Computed values

DFT (r2SCAN) predicts that the (001) surface of PrCo2P2 (space group I4/mmm) (ending in P over 2 Co) has a work function φ of 5.09 eV.